DFT results

We ran r2SCAN+rVV10 on IrTe6I3 [R-3c] and found that its lattice constant a is 15.49 Å and its lattice constant c is 10.02 Å.

We ran r²SCAN on Co on the Ni site (9-fold site) in a sheet of tantalum nickel telluride TaNi<sub>2</sub>Te<sub>3</sub> (on 1 of 12 sublattice sites) and found that its lattice constant a is 3.708 Å, its lattice constant b is 10.68 Å, its height between the outermost atoms is 3.929 Å, its mean distance from the doped site to its 9 nearest neighbours is 2.562 Å and its change in area per atom is -0.129 %.

We ran r²SCAN on Au on the Pt site in SrCaPtAl intermetallic [No. 160] (doped with 14.3% gold) and found that its lattice constant a is 4.339 Å, its lattice constant c is 23.47 Å, its mean distance from the doped site to its 3 nearest neighbours is 2.575 Å and its change in volume per atom is 0.624 %.

When the tantalum vanadium tungsten silicide TaVWSi<sub>6</sub> [No. 42] is calculated with r²SCAN, the lattice constant a is 4.542 Å, the lattice constant b is 7.899 Å, the lattice constant c is 13.58 Å, the density is 7.962 g/cm³, the mean distance to the nearest neighbour is 2.587 Å and the shortest distance between two atoms is 2.574 Å.

We ran r²SCAN on Ge on the Si site (next to 3 Ni and 6 Ti) in titanium nickel silicide TiNiSi [No. 189] (on 1 of 9 sublattice sites) and found that its lattice constant a is 6.076 Å, its lattice constant c is 3.667 Å, its mean distance from the doped site to its 9 nearest neighbours is 2.526 Å and its change in volume per atom is 0.620 %.

We ran r²SCAN on N on the O site (site 3 of 4) in O<sub>8</sub>Si<sub>3</sub>Ti [No. 143] (on 1 of 24 sublattice sites) and found that its lattice constant a is 5.200 Å, its lattice constant c is 8.927 Å, its mean distance from the doped site to its 2 nearest neighbours is 1.795 Å and its change in volume per atom is 0.574 %.

We ran r²SCAN on N substituting for S in zinc-blende ZnS [F-43m] (1 in 16) and found that its lattice constant a is 5.331 Å, its mean distance from the doped site to its 4 nearest neighbours is 1.958 Å and its change in volume per atom is -2.882 %.

We ran r²SCAN on Zn on the Pt site (7-fold site) in Nb<sub>4</sub>Pt<sub>5</sub>Sn<sub>5</sub> intermetallic [No. 1] (on 1 of 10 sublattice sites) and found that its lattice constant a is 6.262 Å, its lattice constant b is 7.615 Å, its lattice constant c is 7.585 Å, its mean distance from the doped site to its 7 nearest neighbours is 2.689 Å and its change in volume per atom is 0.148 %.

We ran r²SCAN on Nb on the Cu site in tetragonal spinel Cu<sub>2</sub>GeO<sub>4</sub> (on 1 of 8 sublattice sites) and found that its lattice constant a is 5.725 Å, its lattice constant c is 9.283 Å, its mean distance from the doped site to its 4 nearest neighbours is 1.986 Å and its change in volume per atom is -0.023 %.

We ran r²SCAN on Li on the Zn site (6-fold site) in TaZn<sub>2</sub> intermetallic [No. 194] (on 1 of 24 sublattice sites) and found that its lattice constant a is 5.014 Å, its lattice constant c is 8.011 Å, its mean distance from the doped site to its 6 nearest neighbours is 2.451 Å and its change in volume per atom is -0.082 %.

We ran r²SCAN on LaScAl<sub>2</sub> intermetallic [No. 123] and found that its lattice constant a is 3.586 Å and its lattice constant c is 7.245 Å.

We ran GGA-PBEsol on Pb on the Mn site in rubidium manganese fluoride Rb<sub>2</sub>MnF<sub>5</sub> [No. 123] (on 1 of 4 sublattice sites) and found that its lattice constant a is 6.284 Å, its lattice constant c is 4.116 Å, its mean distance from the doped site to its 6 nearest neighbours is 2.393 Å and its change in volume per atom is 8.582 %.